Calculated properties

* hexagonal SmNiAs in P-6m2, No. 187: r²SCAN nearest neighbours (Ni–As) 2.34 Å, nearest neighbours (Sm–Ni) 3.08 Å